Compound & Space group & Case & lab value & Theory & Remark & Result \\
\hline
NbCo4Cu & F-43m & Ir substituting for Co, 1 in 16 & - & r2SCAN+rVV10 & - & substitution energy -0.31 eV \\
Au₂ORb₄(0 1 0) surface & C2/m & t_film = 4.3 Å & - & r2SCAN+D3(BJ) & - & E_surf 0.26 J/m^2 \\
ordered W₀.₈₇₅Mo₀.₁₂₅ & R3̄m & neutral vacancy on the tungsten sublattice (site 1 of 3), W-rich case, periodic cell with 32 atoms & - & r2SCAN meta-GGA & doubtful & formation energy 3.63 eV \\
Mo₃TaW & Cm & - & - & r2SCAN meta-GGA & - & minimum nearest-neighbour distance 2.718 angstrom \\
antiperovskite InNSc₃ & - & - & a = 4.448 Å (cubic) & r2SCAN meta-GGA & - & a-axis lattice constant 4.464 angstrom; volumetric mass density 4.924 g/cm^3; mean distance to the closest neighbouring atom 2.417 angstrom; mean interatomic distance between scandium and its 2 nearest neighbouring atoms 2.232 angstrom \\
YCuBC & P4/nmm & - & - & r2SCAN meta-GGA & - & formation enthalpy -0.48 eV atom⁻¹ \\
Pd₂PtZr & P4/mmm & - & - & r2SCAN+SOC & - & atomic volume 16.1 A^3/atom \\
Al₅W & P6₃22 & niobium at the tungsten position, 1-in-6 replacement & - & HSE06 hybrid DFT & - & D(E) averaged from about 0.4 eV below to about 0.4 eV above E_F 0.137 states/eV per atom \\
PtS₆Zr₂ & C2/m & - & - & r2SCAN+D3(BJ) & - & atomic volume 21.8 A^3/atom \\
Y2SnTe4 & C2/m & - & - & PET-MAD-S 1.6 (machine-learned potential) & - & wavenumber of the lowest-lying optical phonon at the Brillouin zone centre (negative if imaginary) 43.75 1/cm \\
KMoPO5Cl & P4/nmm & (100) surface, 12.9 Å film & - & r2SCAN+rVV10 & - & maximum spin magnetic moment on a single atom 0.499 Bohr magnetons \\
stannite-type copper cobalt germanium sulfide & - & silver at the copper position, 1-in-8 replacement & - & r2SCAN meta-GGA & not the ground state & a-axis lattice constant 5.268 angstrom; lattice parameter c 10.66 angstrom; mean dopant-site bond length (CN = 4) 2.463 angstrom; relative change in volume per atom 1.903 % \\
InK₂O₄Tl & P2/m & tin at the indium position, 1-in-4 replacement & - & SevenNet-l3i5+D3(BJ) (machine-learned potential) & - & substitution energy -0.28 eV \\
HfRu₃Sc₂ & P3̄m1 & copper at the ruthenium position (next to 1 Hf and 7 Sc), 1-in-18 replacement & - & DFT (PBEsol) & - & substitution energy 0.06 eV \\
As₂CaRu₂ & I4/mmm & antimony at the arsenic position, 1-in-10 replacement & - & r2SCAN meta-GGA & - & a-axis lattice constant 4.207 angstrom; lattice parameter c 10.46 angstrom; mean dopant-site bond length (CN = 5) 2.607 angstrom; relative change in volume per atom 1.986 % \\
Co₇Fe & Fm3̄m & neutral vacancy on the iron sublattice, Fe-rich case, periodic cell with 32 atoms & - & TM & doubtful: it includes the strain energy of another functional's geometry & formation energy 2.49 eV \\
Hf2S3Te & Pm & - & - & rev-vdW-DF2 & - & formation enthalpy -1.55 eV atom⁻¹ \\
Mn2Fe5Co & I4mm & (100) surface, 9.8 Å film & - & HSE06 hybrid DFT & doubtful & work function φ 4.73 eV \\
cubic Laves phase PuRu₂ & - & - & - & r2SCAN meta-GGA & doubtful & D(E) averaged from about 0.4 eV below to about 0.4 eV above E_F 1.472 states/eV per atom; near-E_F spin polarization 60.34 %; maximum spin magnetic moment on a single atom 4.858 Bohr magnetons \\
Ba₂LaNbO₆ & C2/m & neodymium at the lanthanum position, 1-in-4 replacement & - & DFT (PBEsol) & - & a-axis lattice constant 10.41 angstrom; cell length b 6.027 angstrom; lattice parameter c 6.112 angstrom; mean dopant-site bond length (CN = 6) 2.319 angstrom; relative change in volume per atom -0.796 % \\
Br₆ReTl₂ & C2/m & nanosheet, N = 2 layers & - & rVV10 & not the ground state & electron affinity 5.03 eV \\
ordered Zr₀.₅Ti₀.₅TeSe & P2/m & - & - & DFT-LDA & - & D(E) averaged from about 0.4 eV below to about 0.4 eV above E_F 0.416 states/eV per atom \\
Hf₃N₇Ti₄ & R3m & - & - & rev-vdW-DF2 & - & D(E) averaged from about 0.4 eV below to about 0.4 eV above E_F 0.390 states/eV per atom \\
Nb₂Sn₃ & Cmce & - & - & DFT (PBEsol) & without LO-TO splitting & top zone-centre optical mode 263 1/cm \\
Fe₉LaY₂ & R3̄m & neutral iron antisite on the yttrium site, periodic cell with 36 atoms & - & WC & - & D(E) averaged from about 0.4 eV below to about 0.4 eV above E_F 1.024 states/eV per atom; near-E_F spin polarization -27.07 %; net spin magnetic moment per cell 55.88 Bohr magnetons; maximum spin magnetic moment on a single atom 2.850 Bohr magnetons \\
GeMgV & P4/nmm & - & - & DFT (PBEsol) & - & D(E) averaged from about 0.2 eV below to about 0.2 eV above E_F 0.532 states/eV per atom; VRH shear modulus G 51.85 GPa; Young's modulus (Voigt–Reuss–Hill average) 132.0 GPa; C11 139.9 GPa; C12 94.25 GPa; C13 50.19 GPa \\
HfSe₆TiV & - & neutral vacancy on the selenium sublattice (next to 2 Ti and 1 V) in a sheet, 27-atom host supercell, chemical potentials taken from the elemental phases & - & HSE06 hybrid DFT & doubtful: it includes the strain energy of another functional's geometry & formation energy 0.63 eV \\
HfN₂Nb & Pbcm & neutral hafnium antisite on the niobium site, periodic cell with 32 atoms & - & N12 & - & D(E) averaged from about 0.4 eV below to about 0.4 eV above E_F 0.324 states/eV per atom \\
CoCu₃Sn₆(0 0 1) surface & P2₁/c & t_film = 18.2 Å & - & r2SCAN meta-GGA & - & work function φ 4.34 eV \\
Cu₆PdPt & P4/mmm & nickel at the palladium position, 1-in-4 replacement & - & r2SCAN+rVV10 & doubtful: it includes the strain energy of another functional's geometry & substitution energy 0.65 eV \\
Al₃CuNiPt & P3m1 & neutral vacancy on the aluminum sublattice (next to 6 Al, 3 Cu, 2 Ni and 3 Pt), 36-atom host supercell, chemical potentials taken from the elemental phases & - & r2SCAN-L & doubtful: it includes the strain energy of another functional's geometry & formation energy 0.76 eV \\
FePd8 & I4/mmm & - & - & DFT (PBEsol) & - & wavenumber of the lowest-lying optical phonon at the Brillouin zone centre (negative if imaginary) 118.0 1/cm \\